Computed values

Formula & Case & Functional & Remark & Initial-state chemical shift of the Ga 1s binding energy from its mean in the defect-free film [eV] & Ga 1s BE shift (initial state only, same atom, defective minus pristine) [eV] \\
\hline
am-InGaZnO$_{4}$ & Ga atom (bonded to 4 O; 2.66 Å from the defect) at an O vacancy (charge +2; the missing O was bonded to 1 In, 2 Ga and 1 Zn; nearest metals In at 2.3 Å, Zn at 2.3 Å, Ga at 2.4 Å, Ga at 2.7 Å and Ga at 2.9 Å) & r2SCAN & not checked against measurements; a learned potential made the glass; includes a lasting rearrangement of the glass; without the cell's charged background, about 0.2 eV higher per unit of positive charge; with the core hole its sign may differ & 0.13 & 0.19 \\